In2Se (P-3m1, trigonal); BEEF-vdW (remark: doubtful: it includes the strain energy of another functional's geometry); energy relative to the Pnnm structure -53.54 meV/atom